Calculated properties

We ran DFT-r2SCAN on CeNp3S4 (space group Cmmm, no. 65) and found that its nearest neighbours (Np–S) is 2.81 Å and its nearest neighbours (Ce–S) is 2.87 Å.
When Y2SbTe (space group R3m) is calculated with r2SCAN+rVV10, the mean Bader charge (Y) is 1.67 e, the mean Bader charge (Sb) is -1.90 e and the mean Bader charge (Te) is -1.44 e.
When C26H18N6O12 (space group P-1, no. 2) is calculated with r2SCAN+rVV10, the electrons per atom (filled shells, N 2p) is 2.4 and the band centre from the valence band top (filled shells, N 2p) is -7.05 eV.
We ran DFT-r2SCAN on CaRu2AsP (space group I4mm, no. 107) and found that its electrons per atom (filled shells, P 3p) is 3.5 and its band centre from the Fermi level (filled shells, P 3p) is -5.04 eV.
When La2RhPtZn4 (space group Amm2, no. 38) is calculated with DFT-r2SCAN, the states at Fermi level with spin-orbit coupling is 0.45 per eV per atom and the cohesive energy with spin-orbit coupling is 3.67 eV/atom.
When Sr2Ca2Pt3 (space group R-3m, no. 166) is calculated with DFT-r2SCAN, the colour CIELAB (L*) is 77, the colour CIELAB (a*) is -3, the colour CIELAB (b*) is -3 and the colour CIELAB (C*) is 4.
We ran r2SCAN+U+rVV10 on RbMgTiBr6 (space group C2/c) and found that its effective density of valence states at 300 K is 3.6e+20 per cm³, its distance to the next valence band of its spin is 0.00 eV and its distance to the valence top of the other spin is 1.14 eV.
We ran DFT-r2SCAN on FeCo3B4 (space group Pm) and found that its volume is 8 Å³/atom.
When CaZnSb2 (space group I4/mmm) is calculated with r2SCAN+rVV10, the unscreened plasma energy of free electrons is 3.91 eV, the least unscreened plasma energy over polarisations is 0.86 eV, the lowest plasmon is 14.09 eV, the sunlight absorbed by an opaque piece is 50 %, the daylight through a 10 nm film is 41 % and the width of hyperbolic range is 1.17 eV.
When Ac2NiNpO8 (space group P-1, no. 2) is calculated with r2SCAN+U, the mean Bader basin volume (Ni) is 11.4 Å³, the mean Bader basin volume (Ac) is 21.5 Å³, the mean Bader basin volume (Np) is 13.6 Å³ and the mean Bader basin volume (O) is 14.0 Å³.
When Hf2ON2 (space group P1, no. 1) is calculated with DFT-r2SCAN, the electron mass (at 21° from [10−1]) is 0.58 m_e, the electron mass (at 18° from b) is 0.69 m_e and the electron mass (at 20° from the normal to the ab plane) is 0.74 m_e.
When K2CrI4 (space group I4/mmm, no. 139) is calculated with r2SCAN+U+rVV10, the site moments (Cr) is 3.82 μB.
When PrMgSn (space group Pnma, no. 62) is calculated with DFT-r2SCAN, the resistivity times mean free path along worst axis is 39.7 ×10⁻¹⁶ Ω m² and the spin polarisation of current is 21 %.
When Cs2KCu3P2 (space group R-3m) is calculated with r2SCAN+rVV10, the nearest neighbours (Cu–P) is 2.22 Å, the nearest neighbours (Cs–P) is 3.50 Å and the nearest neighbours (K–Cu) is 3.79 Å.
When Sr(HF2)2 (space group Fddd, no. 70) is calculated with DFT-r2SCAN, the mean Bader basin volume (Sr) is 16.3 Å³, the mean Bader basin volume (H) is 0.9 Å³ and the mean Bader basin volume (F) is 17.0 Å³.
We ran DFT-r2SCAN on Mg2MnNi2 (space group Immm) and found that its interband ε2 (3 eV) is 14 and its interband ε2 (5 eV) is 4.6.
We ran DFT-r2SCAN on Y6CoS4 (space group Cmcm) and found that its states at the Fermi level is 0.42 per eV per atom.
When La5Mg4Zn4 (space group I4/m, no. 87) is calculated with DFT-r2SCAN, the mean Bader basin volume (La) is 29.4 Å³, the mean Bader basin volume (Mg) is 12.1 Å³ and the mean Bader basin volume (Zn) is 36.8 Å³.
We ran r2SCAN+rVV10 on TaNi2Te2 (space group Pnma) and found that its unscreened plasma energy of free electrons is 2.83 eV, its least unscreened plasma energy over polarisations is 0.55 eV, its lowest plasmon is 18.70 eV, its sunlight absorbed by an opaque piece is 53 %, its daylight through a 10 nm film is 28 % and its width of hyperbolic range is 0.07 eV.
We ran r2SCAN+rVV10 on CsGdSiS4 (space group P2_12_12_1, no. 19) and found that its electron density of states mass is 39 m_e, its effective density of conduction states at 300 K is 6.1e+21 per cm³, its distance to the next conduction band of its spin is 0.00 eV, its hole mass is 2.2 m_e, its hole density of states mass is 4.7 m_e and its effective density of valence states at 300 K is 2.5e+20 per cm³.
When MgZrHg2 (space group P4/mmm) is calculated with DFT-r2SCAN, the mean interband ε2 from 800 to 2500 nm is 30.
We ran DFT-r2SCAN on La2Pd3 (space group Cmce) and found that its field gradient Vzz (La) is -5.11 ×10²¹ V/m², its field gradient's asymmetry (La) is 0.79, its quadrupole coupling size (La) is 25.4 MHz and its highest NQR line (La) is 5.09 MHz.
When DyPt8P2 (space group C2/m, no. 12) is calculated with DFT-r2SCAN, the unscreened plasma energy of free electrons is 3.72 eV, the least unscreened plasma energy over polarisations is 3.21 eV, the plasmonic quality −ε1/ε2 at 633 nm is 0.13, the sunlight absorbed by an opaque piece is 40 %, the daylight through a 10 nm film is 22 % and the mean interband ε2 from 800 to 2500 nm is 43.
When C2H14Mn2N2O10P2 (space group P1) is calculated with r2SCAN+U+rVV10, the electron mass (at 29° from [110]) is 0.59 m_e, the electron mass (at 23° from [1−10]) is 0.65 m_e and the electron mass (at 5° from [011]) is 1.1 m_e.